First-principles data

r²SCAN+rVV10 gives Ge(100) slab with HF uptake of 1.6 molecules per square nanometre, built from the bare p(2×2) surface with buckled dimers (surface unit cell of 1.28 nm²) a ⟨q_Bader⟩, added F, CN_Ge = 1 of -0.72 e and a mean F-Ge bond length for added F bonded to 1 Ge of 1.756 angstrom.

HSE06 ΔSCF on r²SCAN+rVV10 geometries predicts that an O atom (in C2H4O2; bonded to C, and to Si of the surface) of reacted acetic acid (inserted into a surface Si-Si bond) on Si(100)-(2×1), with one F on each dimer atom (coverage 0.85 per nm²) (remark: other products may be lower) has an O 1s BE (vs. E_vac of the adsorbate-free surface, one-point calibration to experiment) of 538.05 eV.

r²SCAN gives an O vacancy capturing one H in amorphous Ga-Zn-O (Ga:Zn = 1:1) (two H–Zn bonds (1.67 Å, 1.68 Å), first O neighbour of H at 2.52 Å, defect in the 0 charge state) (remark: a learned potential made the glass) a H Bader charge of -0.45 e.

B2GP-PLYP-D3(BJ)//ωB97X-D3(BJ) gives gaseous InMe(NH3) (name: ammine(methyl)indium) (remark: not checked against measurements) a vertical IP of 6.79 eV and an adiabatic ionisation potential (AIP) of 6.55 eV.

r²SCAN+rVV10 predicts that Hf0.75Zr0.25O2 with the monoclinic P21/c structure, Ba acceptors on 3.12% of the cation sublattice, O-site vacancies (1.56%) providing charge compensation (0 GPa, Hf23Zr8BaO63 quasirandom supercell, single configuration) (remark: not checked against measurements) has a polycrystalline bulk modulus in the Hill approximation of 174 GPa and a G_VRH of 97 GPa.

RPBE on r²SCAN+rVV10 geometries gives the Ru/o-Hf0.5Zr0.5O2/Ru stack in short circuit ((111)-oriented Pca2_1 film, (0001)-oriented metal) (6 cation planes thick, ordered alloy, hcp Ru strained to fit the film, abrupt single-domain model, polarization counted from cubic fluorite, with Si in place of all the outermost cations at its top interface, polarized away from the top interface) (remark: not checked against measurements; the film became distorted at an interface) a top-contact Schottky barrier for electrons minus that of the stoichiometric contact of -0.13 eV.

r²SCAN+rVV10 predicts that the W/o-Hf0.5Zr0.5O2/W stack in short circuit ((001)-oriented Pca2_1 film, (110)-oriented metal) (8 cation planes thick, ordered alloy, bcc W strained to fit the film, abrupt single-domain model, polarization counted from cubic fluorite, with 1/6 O removed for each outermost cation at its top interface) (remark: not checked against measurements; such voltages were far off in lab checks, mostly with the wrong sign) has a built-in potential difference at zero D field (electron SBH, top minus bottom) of -0.09 V.

r²SCAN predicts that Cd on Hf's site in monoclinic HfO2 (P21/c) (net spin 0 μB at charge 0 and 1 μB at charge -1) (remark: one charge is never the lowest (negative U); one vibration describes it poorly; from an extrapolated curve; such values missed their lab check) has a Huang-Rhys parameter for charge state 0, from the relaxed geometry of charge state -1 of 22.

r²SCAN+rVV10 gives O2 on NH-terminated TiN(111), with 1 ML NH in the next-layer N sites (intact molecule, surface coverage 1.08 nm^-2) (remark: an idealized termination; a bond of the surface opens) a total Bader charge summed over the adsorbate atoms, net of nuclear charge of -1.15 e, a work function change upon adsorption of 1.71 eV and an adsorbate magnetic moment, Hirshfeld spin analysis, magnitude of 0.00 Bohr magnetons.

rev-vdW-DF2//r²SCAN+rVV10 gives GaN(0001) with NH2 on three of every four top Ga atoms and NH3 on the fourth, with adsorbed WF6 (intact molecule, surface coverage 0.95 nm^-2) (remark: not checked against measurements; the gap nearly closes, so it's sensitive to the cell and method; the slab has an unscreened polarization field) an E_ads (negative for stable adsorption) of -0.23 eV.

HSE06 on r²SCAN geometries gives a Ga atom (bonded to 5 O; 3.40 Å from the defect) at an O vacancy holding one H (charge -1; as H on metal; the missing O was bonded to 1 Ga and 2 Zn; nearest metals Zn at 1.8 Å, Zn at 2.5 Å, Ga at 2.7 Å, Zn at 3.4 Å and Ga at 3.8 Å) in low-density amorphous InGaZnO4 (5.53 g/cm³) (remark: such values missed their lab check; a learned potential made the glass; metals trap two of the electrons, and in HSE06 such forms are almost never as stable as charge +1) a quadrupole interaction constant C_Q of the ⁷¹Ga nucleus of -15.4 MHz.

rev-vdW-DF2 predicts that adsorbed cyclic C(CCH2)CHCHCHCH on the IrAl(110) surface exposing both Al and Ir has a ΔZPE_ads of 0.05 eV, a q_Bader(ads) of -0.97 e, an adsorption-induced work function shift Δφ for a surface area of 1.02 nm² per adsorbate of -0.83 eV and an ω_max of the adsorbate (harmonic) of 3108 cm-1.

ωB97M-V//ωB97X-D3(BJ) predicts that the unimolecular gas-phase decomposition of Sn(GeH3)Cl3 to SnCl3 + GeH3 (remark: not checked against measurements) has a bond dissociation energy (BDE) at 0 K of 2.62 eV.

r²SCAN+rVV10 gives the band of the symmetric Si-Cl stretch of Cl bonded to Si (mixed with the motion of the slab's own bonds; skeletal bend at Si bonded to three Cl and O; one mode per cell) at the reacting site after the step O-H* + Si(nPr)Cl3 → O-SiCl3* + C3H8 on α-cristobalite SiO2(101) surface with 4.9 single silanol groups per nm² (1.6 nm² supercell) (remark: the product may have lower forms) a mean bond length ⟨r⟩ of the stretching bonds of 2.025 angstrom and a Cartesian harmonic force constant k coupling the two atoms along their bond of 15.8 eV/Å².

r²SCAN predicts that a Ga atom (bonded to 5 O; 3.02 Å from the defect) at interstitial H (charge +1; as a hydroxyl; nearest metals Zn at 2.3 Å, Zn at 2.5 Å, Ga at 2.5 Å, In at 2.9 Å and Ga at 3.0 Å) in a-In–Ga–Zn–O with cation ratio In:Ga:Zn = 1:1:2 (remark: not checked against measurements; a learned potential made the glass; without the cell's charged background, about 0.2 eV higher per unit of positive charge; with the core hole its sign may differ) has an initial-state Ga 1s core-level shift (CLS) from the mean Ga binding energy in the defect-free film of 0.18 eV and a Ga 1s binding energy shift in the initial-state approximation, relative to the same atom without the defect of 0.14 eV.

harmonic transition-state theory on r²SCAN+rVV10//rev-vdW-DF2 gives H loss from SiH2N(C(CH3)(NCH3))(CH3)* to give SiHN(C(CH3)(NCH3))(CH3)* + H* on the Ni-terminated (100) facet of δ-Ni2Si (axis order b < a < c) (remark: the same calculation in rev-vdW-DF2 missed its lab check on barriers) a log10 k_f(200 °C) in s⁻¹ of 9.9, a log10 k_f(300 °C) in s⁻¹ of 10.5, a log10 k_f(400 °C) in s⁻¹ of 10.9 and a log10 of the reverse rate coefficient in s⁻¹ per surface site at 300 °C, for unit coverages of the reacting species of 9.6.

rev-vdW-DF2 predicts that the F-transfer step from adsorbed Mo(C2H5)F to the Mo(110) surface, Mo(C2H5)F* → Mo(C2H5)* + F* has a d_TS(Mo-F), breaking bond of 2.78 angstrom, a rigid-slab imaginary frequency at the first-order saddle point, given as a positive number of 161 cm-1, a net adsorbate charge at the transition state from Bader analysis of -0.77 e and a zero-point energy correction to the forward activation energy of -0.02 eV.

PBEsol + Landauer transport predicts that Si at the Σ3 (112)[1-10] symmetric tilt grain boundary in fcc Al (substituting for Al, 2.56 solute atoms per nm²) (remark: the same calculation in r2SCAN missed its lab check on pure metals' clean boundaries; the solute changed the boundary's structure; may not be converged) has a solute-induced increase in specific grain boundary resistance of -0.015 fΩ m², an AR of 0.281 fΩ m², an average reflection probability R of 29.6 % and a G/A (Landauer) of 1.053 ×10¹⁵ S/m².

PBE0-D3(BJ)//ωB97X-D3(BJ) predicts that the dissociative (e,2e) reaction of gas-phase CoOBr leading to neutral CoBr and the O⁺ ion (remark: not checked against measurements) has a thermochemical threshold E_th(0 K) of 17.91 eV.

r²SCAN+rVV10 predicts that o-ZrO2 (Pca2₁, polar) (0% biaxial strain relative to the polar phase's (111) plane, lowest-energy orientation for this phase) (remark: not checked against measurements) has an energy relative to the polar o-phase (Pca2_1) film of 0.0 meV per formula unit.

r²SCAN ΔSCF on r²SCAN+rVV10 geometries gives a surface W atom (bonded to H and 10 W; level with the adsorbate-free surface's top heavy atom; one of 2 alike) beside reacted Mo(NMe2)4 (split into C8H22MoN4 (on W) and 2 × H (on W)) on bare W(110) (coverage 0.88 per nm²) (remark: its lab check passed, but had no case like this; other products may be lower) a BE(W 4f7/2) relative to the Fermi edge with single-line experimental calibration of 31.13 eV, a binding energy offset of the tungsten 4f7/2 photoemission peak from the substrate's own peak of -0.26 eV, a W 4f7/2 CLS in the initial-state approximation, relative to the substrate peak of -0.13 eV and a W 4f7/2 core-level shift from the substrate line (final-state part only) of -0.13 eV.

CCSD(T)//ωB97X-D3(BJ) gives the gas-phase dissociative ionization e⁻ + TiMeF → TiMe + F⁺ + 2 e⁻ (remark: not checked against measurements) a thermochemical threshold E_th(0 K) of 23.88 eV.

RPBE gives the asymmetric 61° intergranular boundary (1 -1 0 1)/(8 -3 -5 -7) in Ru (hcp) (remark: not checked against measurements) an interfacial energy of the grain boundary of 1.95 J/m^2.

B3LYP-D4/C-PCM gives the second intermediate in the aqueous cleavage of the Sn-O bond of Sn(OH)3-OSn(OH)3 (a cluster model of SnO2) by oxalic acid (3 further explicit waters, etchant at 1 mol/L, a path on which the metal first binds the new group; at this point: with the bond whole and a new group other than water on the metal) a r(Sn–O_leaving) of 2.092 angstrom.